Q: What does r²SCAN give for YMg2Ge (P4/mmm)?
A: The real dielectric function ε_1(633 nm) is 8.9 and the ε″(633 nm) is 19.

Task: estimate the r²SCAN result for La2Pd3PtP4 (P-4m2).
Answer: real dielectric function ε_1(633 nm) 3.1 and ε″(633 nm) 13

Q: What does r²SCAN give for cubic LaNi4Zn (F-43m)?
A: The real dielectric function ε_1(633 nm) is -7.6 and the ε″(633 nm) is 23.

Q: What does r²SCAN give for orthorhombic Ba6Ag5 (Immm)?
A: The real dielectric function ε_1(633 nm) is 0.41 and the ε″(633 nm) is 3.3.

Task: estimate the r²SCAN result for MgMnCo2C (P4/mmm).
Answer: real dielectric function ε_1(633 nm) 5.3 and ε″(633 nm) 19

Task: estimate the r²SCAN result for Mg5Ga5Al2 (C2/m).
Answer: real dielectric function ε_1(633 nm) -29 and ε″(633 nm) 33

Q: What does r²SCAN+rVV10 give for orthorhombic La4GaBiN (Cmcm)?
A: The real dielectric function ε_1(633 nm) is 2.6 and the ε″(633 nm) is 12.

Task: estimate the r²SCAN result for hexagonal Sc3Pd2Al3 (P-62m).
Answer: real dielectric function ε_1(633 nm) -5.3 and ε″(633 nm) 19

Task: estimate the r²SCAN result for tetragonal RhZnGe (P4/nmm).
Answer: real dielectric function ε_1(633 nm) -0.44 and ε″(633 nm) 8.8

Q: What does r²SCAN give for cubic Fe7Pt (Im-3m)?
A: The real dielectric function ε_1(633 nm) is -3.0 and the ε″(633 nm) is 20.

Task: estimate the r²SCAN result for orthorhombic CaZn7Al5 (Imm2).
Answer: real dielectric function ε_1(633 nm) -25 and ε″(633 nm) 37

Task: estimate the r²SCAN result for tetragonal MnRu2Zn (P4/mmm).
Answer: real dielectric function ε_1(633 nm) -7.3 and ε″(633 nm) 26

Q: What does r²SCAN give for Y6NiS5 (C2/m)?
A: The real dielectric function ε_1(633 nm) is -1.6 and the ε″(633 nm) is 8.3.

Q: What does r²SCAN give for orthorhombic Ba2SrAl2Si2 (Immm)?
A: The real dielectric function ε_1(633 nm) is 7.3 and the ε″(633 nm) is 14.

Q: What does r²SCAN give for cubic HfPdPtAl (F-43m)?
A: The real dielectric function ε_1(633 nm) is -2.6 and the ε″(633 nm) is 6.9.

Q: What does r²SCAN give for tetragonal CaScTaIr2 (I-4m2)?
A: The real dielectric function ε_1(633 nm) is 3.8 and the ε″(633 nm) is 14.

Q: What does r²SCAN give for ScMg2Ru (P4mm)?
A: The real dielectric function ε_1(633 nm) is 1.6 and the ε″(633 nm) is 15.

Q: What does r²SCAN give for hexagonal Y3Mg3Rh2Zn (P-62m)?
A: The real dielectric function ε_1(633 nm) is -5.2 and the ε″(633 nm) is 19.

Q: What does r²SCAN+rVV10 give for hexagonal Pr2Co2I (P63/mmc)?
A: The real dielectric function ε_1(633 nm) is 7.2 and the ε″(633 nm) is 17.

Q: What does r²SCAN+rVV10 give for monoclinic Sn3AsTeSe (P21/m)?
A: The real dielectric function ε_1(633 nm) is 17 and the ε″(633 nm) is 31.

Q: What does r²SCAN give for orthorhombic W3RhB3 (Cmcm)?
A: The real dielectric function ε_1(633 nm) is 0.87 and the ε″(633 nm) is 29.

Task: estimate the r²SCAN result for hexagonal MgAl2 (P63/mmc).
Answer: real dielectric function ε_1(633 nm) -38 and ε″(633 nm) 25

Q: What does r²SCAN give for tetragonal Pd6InAs (P4/mmm)?
A: The real dielectric function ε_1(633 nm) is -5.6 and the ε″(633 nm) is 36.

Task: estimate the r²SCAN result for tetragonal ScCo4P2 (P42/mnm).
Answer: real dielectric function ε_1(633 nm) -3.4 and ε″(633 nm) 20